{"compound": "TaWS₄", "space_group": "P-6m2", "system": "neutral V_S center (next to 3 Ta), 24-atom simulation cell", "method": "PBE+D3(BJ)", "mean outward NN displacement Δr around the defect [angstrom]": 0.142, "maximum host-atom displacement Δr_max [angstrom]": 0.300}
{"compound": "CdMg₃SeTe₃", "space_group": "Pmm2", "system": "neutral V_Te center (next to 1 Cd and 3 Mg), 32-atom simulation cell", "method": "GGA-PBEsol", "mean outward NN displacement Δr around the defect [angstrom]": -0.339, "maximum host-atom displacement Δr_max [angstrom]": 1.073}
{"compound": "B2 ZrRu", "space_group": "Pm-3m", "system": "neutral Ru-on-Zr antisite, 32-atom cell", "method": "GGA-PBE", "mean outward NN displacement Δr around the defect [angstrom]": 0.034, "maximum host-atom displacement Δr_max [angstrom]": 0.118}
{"compound": "YScN₂", "space_group": "Cm", "system": "neutral Y_Sc center (site 1 of 3), 36-atom simulation cell", "method": "GGA-PBEsol", "mean outward NN displacement Δr around the defect [angstrom]": 0.060, "maximum host-atom displacement Δr_max [angstrom]": 0.076}
{"compound": "CoAs2", "space_group": "P-1", "system": "neutral As vacancy (site 2 of 2), 36-atom cell", "method": "GGA-PBEsol", "mean outward NN displacement Δr around the defect [angstrom]": 0.061, "maximum host-atom displacement Δr_max [angstrom]": 0.139}
{"compound": "Co₄NiAl₅", "space_group": "P4/m", "system": "neutral V_Co center, 30-atom simulation cell", "method": "GGA-PBE", "mean outward NN displacement Δr around the defect [angstrom]": -0.079, "maximum host-atom displacement Δr_max [angstrom]": 0.092}
{"compound": "GeSi13", "space_group": "R3m", "system": "neutral Si vacancy (site 3 of 13), 42-atom cell", "method": "GGA-PBE", "mean outward NN displacement Δr around the defect [angstrom]": -0.258, "maximum host-atom displacement Δr_max [angstrom]": 0.560}
{"compound": "Ge2Si", "space_group": "Pm", "system": "neutral Si vacancy (site 1 of 4), 24-atom cell", "method": "GGA-PBE", "mean outward NN displacement Δr around the defect [angstrom]": -0.500, "maximum host-atom displacement Δr_max [angstrom]": 1.773}
{"compound": "ordered Sc₀.₇₅In₀.₂₅N", "space_group": "Cmmm", "system": "neutral V_Sc center (site 1 of 2), 32-atom simulation cell", "method": "GGA-PBEsol", "mean outward NN displacement Δr around the defect [angstrom]": 0.160, "maximum host-atom displacement Δr_max [angstrom]": 0.161}
{"compound": "WMoSTe₃", "space_group": "P3m1", "system": "neutral S_W center, 24-atom simulation cell", "method": "rVV10", "mean outward NN displacement Δr around the defect [angstrom]": 0.138, "maximum host-atom displacement Δr_max [angstrom]": 0.287}
{"compound": "Fe4O3F5", "space_group": "Amm2", "system": "neutral O vacancy (site 2 of 3), 24-atom cell", "method": "GGA-PBE", "mean outward NN displacement Δr around the defect [angstrom]": 0.303, "maximum host-atom displacement Δr_max [angstrom]": 0.378}